First-principles data

| compound | symmetry | system | functional | remark | result | experimental value |
|---|---|---|---|---|---|---|
| In(OH)₃ | R3c | compare: structure | RPBE | - | volume in RPBE 10.48 Å³ per atom; formation energy in RPBE -1.076 eV per atom | In(OH)3 (Im-3): formation enthalpy = -895 kJ/mol (298 K) |
| Cs₂GeI₂Br₄ | P4/mmm | - | HSEsol | - | energy of formation -1.12 eV/atom | - |
| Na₂Al₂O(BO₃)₂ | P-31c | - | r2SCAN | - | density 2.53 g/cm³; energy above competing phases 11 meV/atom; cohesive energy 5.97 eV/atom | density = 2.532 g/cm³ (trigonal, powder, calculated from X-ray cell, X-ray Rietveld refinement) |
| CsTaS₃ | Pna2₁ | - | r2SCAN | - | volume 30.4 Å³/atom | - |
| K₂CuAuBr₆ | P2₁/c | - | HSE06 | - | theoretical band gap 0.78 eV | - |
| CaNiO₃ | P-1 | - | r2SCAN+U | - | net moment 0.00 μB/atom | - |
| Y₃AuI₃ | P2₁/m | - | PBE | - | energy of formation -1.05 eV/atom | - |
| KTcO₃ | Pm-3m | - | r2SCAN | - | net moment 0.00 μB/atom | - |
| BaCO₃ | R3m | - | HSE06 | - | theoretical band gap 6.59 eV | - |
| AgGdCuI₅ | Cc | - | r2SCAN | the magnetic order is undecided | net moment 0.88 μB/atom | - |
| Mg2CdF6 | R-3 | - | HSE06 | - | theoretical band gap 7.01 eV | - |
| KSi₂BO₆ | P1 | - | r2SCAN | - | electronic permittivity by r2SCAN 2.41 | - |